First-principles data

Crystal & System & Functional & Remark & Result \\
\hline
gaseous Mg(NH2)(NEtMe) & name: amido(ethylmethylamido)magnesium & ωB97M-V without VV10//ωB97X-D3(BJ) & - & electric dipole moment 0.64 D \\
H-terminated Si$_{0.5}$Ge$_{0.5}$(100)-(2×1) surface with one H per dimer atom & etch step H2O2(g) → H2O (near the surface, with no covalent bond to it) + O (on its neighbour Ge and the site's own Si), with the surface's Ge-Si parted (the first reaction of H2O2 near the Si-Ge dimer bond of (*Ge)2(*GeH)SiH), at a site where one Si atom starts bonded to H at 1.49, Ge at 2.38, Ge at 2.39, Ge at 2.44 Å, 1.22 nm² cell & HSE06-D3(BJ)//r2SCAN+rVV10 with a ωB97M-V cluster correction & not checked against measurements; one random arrangement of the alloy & adsorption energy of the reactant in the initial state, negative when bound -0.23 eV; energy of the product relative to the separated reactants -4.30 eV \\
aqueous [Pt(C3H4N2)(OH)(H2O)2]⁺ & square planar, singlet, ligand bound by 1 ring N, protonated at ring N; ligand, in any protonation state: imidazole & B3LYP-D4/C-PCM with no outer waters & - & highest ν$_{harm}$ 3786 1/cm \\
hydroxylated α-cristobalite SiO$_2$(101) (single silanols, 4.9 OH/nm²) & surface O atom (bonded to Si, and to Ru of the adsorbate; accepting an H bond from O; 0.4 Å below the adsorbate-free surface's top heavy atom) beside the adsorbed product of the step O-H* + RuCp2 → O-Ru(C5H5)* + CpH, coverage 0.61 per nm² & r2SCAN+rVV10 & the product may have lower forms & bond length d(O-Si) 1.59 angstrom; oxygen–ruthenium bond distance to the adsorbate 2.06 angstrom; H···acceptor distance of the hydrogen bond accepted from O 2.10 angstrom \\
electron-induced dipolar dissociation of gaseous WF$_3$ into F⁻ and WF$_2$⁺ & - & PBE0-D3(BJ)//ωB97X-D3(BJ) & not checked against measurements; a ground state's spin is unsure & reaction threshold energy from thermochemistry at 0 K 10.56 eV \\
Cp overlayer on the (111) face of iridium & 1.03 nm² cell & rev-vdW-DF2 & not checked against measurements & E$_f$ per adsorbate at 1.0 nm⁻² (average, referenced to CH$_4$(g) and H$_2$(g)) 3.68 eV; E$_f$ per adsorbate at 1.9 nm⁻² (average, referenced to CH$_4$(g) and H$_2$(g)) 3.83 eV; E$_f$ per adsorbate at 2.9 nm⁻² (average, referenced to CH$_4$(g) and H$_2$(g)) 4.01 eV; E$_f$ per adsorbate at 3.9 nm⁻² (average, referenced to CH$_4$(g) and H$_2$(g)) 4.41 eV \\
InGaZnO$_4$ in the amorphous state & O atom (bonded to 1 In and 2 Ga; 3.19 Å from the defect) at interstitial H (charge -1; as H on metal; nearest metals In at 1.8 Å, In at 2.0 Å, Ga at 3.0 Å, Ga at 3.0 Å and In at 3.1 Å) & r²SCAN & not checked against measurements; a learned potential made the glass; usually not the lowest form at this charge; includes a lasting rearrangement of the glass; without the cell's charged background, about 0.2 eV higher per unit of positive charge; with the core hole its sign may differ & initial-state O 1s core-level binding energy shift relative to the O average in the defect-free film 0.32 eV; initial-state contribution to the O 1s binding energy shift, referenced to the same atom with no defect present 0.19 eV \\
cyclic surface species [C(C(CH)(CH$_3$))CHCHC(CH$_3$)(O)CHCH] on Ru(10$\bar{1}$1) & - & rev-vdW-DF2 & this method missed its lab check & formation energy relative to CH$_4$(g), H$_2$O(g) and H$_2$(g) 7.02 eV \\